Simulation summary

## orthorhombic Co6RhRu (No. 25)
DFT (PBEsol) results
density of states within about 0.2 eV of the Fermi level: 1.133 states/eV per atom
spin polarisation near the Fermi level: -10.37 %
largest spin moment on one atom: 1.636 μB

## monoclinic PdTe5 (No. 12), -2% biaxial strain in the (001) plane
WC results
density of states within about 0.2 eV of the Fermi level: 0.216 states/eV per atom

## trigonal Ni7Fe2 (No. 162)
DFT (PBEsol) results
density of states within about 0.2 eV of the Fermi level: 0.981 states/eV per atom
spin polarisation near the Fermi level: -67.10 %
largest spin moment on one atom: 2.579 μB

## tetragonal CuMn4Hf5 (No. 123)
HISS results
remark: doubtful: it relaxed to a cell whose proportions differ from the given one's by over 8%
density of states within about 0.2 eV of the Fermi level: 0.412 states/eV per atom
spin polarisation near the Fermi level: -20.84 %
largest spin moment on one atom: 4.442 μB

## Bi2Te3-type diindium tritelluride
DFT-LDA results
density of states within about 0.2 eV of the Fermi level: 0.325 states/eV per atom

## hexagonal MoWN2 (No. 187)
TM results
density of states within about 0.2 eV of the Fermi level: 0.536 states/eV per atom
mean Fermi velocity: 6.179 10⁵ m/s

## tetragonal Hg5Ta (No. 123)
TM results
density of states within about 0.2 eV of the Fermi level: 0.616 states/eV per atom

## hexagonal Cd2Ti6P (No. 189), on the lattice of Ti6Ga2P
r2SCAN meta-GGA results
density of states within about 0.2 eV of the Fermi level: 1.330 states/eV per atom

## rhombohedral MoTa7 (No. 166)
optB88-vdW results
density of states within about 0.2 eV of the Fermi level: 1.153 states/eV per atom

## monoclinic Au2Pd6V (No. 12), +3% shear strain between [001] and [010]
r2SCAN meta-GGA results
density of states within about 0.2 eV of the Fermi level: 0.794 states/eV per atom
spin polarisation near the Fermi level: 33.87 %
largest spin moment on one atom: 1.910 μB
energy relative to the unstrained cell: 3.493 meV/atom
shear stress: 2.421 GPa

## rhombohedral Cu2NiBa (No. 160)
WC results
density of states within about 0.2 eV of the Fermi level: 0.563 states/eV per atom
mean Fermi velocity: 4.869 10⁵ m/s

## trigonal Al3AgCo2 (No. 156)
DFT (PBEsol) results
density of states within about 0.2 eV of the Fermi level: 0.664 states/eV per atom
spin polarisation near the Fermi level: -47.06 %
largest spin moment on one atom: 1.790 μB
magnetocrystalline anisotropy (positive for an easy axis): 0.049 meV/atom
magnetocrystalline anisotropy per volume (positive for an easy axis): 0.562 MJ/m³
orbital moment of the most magnetic element: 0.096 μB

## rhombohedral GaCu2Ca (No. 166)
HSE06 hybrid DFT results
density of states within about 0.2 eV of the Fermi level: 0.336 states/eV per atom
mean Fermi velocity: 8.797 10⁵ m/s
shear modulus (Hill average): 31.41 GPa
Young's modulus (Hill average): 79.30 GPa
elastic constant C11: 149.5 GPa
elastic constant C12: 48.70 GPa

## hexagonal AlCuLa (No. 187), on the lattice of LaPdAl
rev-vdW-DF2 results
density of states within about 0.2 eV of the Fermi level: 1.200 states/eV per atom
mean Fermi velocity: 2.734 10⁵ m/s

## trigonal Ni2Li7 (No. 162), on the lattice of Li7Au2
r2SCAN meta-GGA results
density of states within about 0.2 eV of the Fermi level: 0.620 states/eV per atom

## tetragonal Sc5Sb4Se (No. 87)
HSE06 hybrid DFT results
density of states within about 0.2 eV of the Fermi level: 0.208 states/eV per atom